Formula; Theory; Remark; Activation enthalpy at 298 K relative to the separated reactants on the singlet surface [kJ/mol]
vapor-phase protolysis InCp + HBr → InBr + C5H6; ωB97M-V//ωB97X-D3(BJ); this method missed its lab check on activation energies; 39.1